Simulation summary

crystal	symmetry	case	theory	result
B2NP	P-4m2	Pm order with 67% unlike pairs	PET-OMat-S (machine-learned potential)	V/N 8.8 A^3/atom
LiC	Immm	-1.5% biaxial strain in the (100) plane	GW (G0W0 from PBEsol)	calculated direct band gap 5.555 eV
Lu2CH2	I-4m2	constrained to the Y2CH2 lattice	DFT (r2SCAN)	hole effective mass (harmonic mean over directions) 0.552 m_e
lithium manganese(III) oxide	Pmmn	ε_biax = +1.5% in the (010) plane	LDA+U	magnetization M 0.00 μB per atom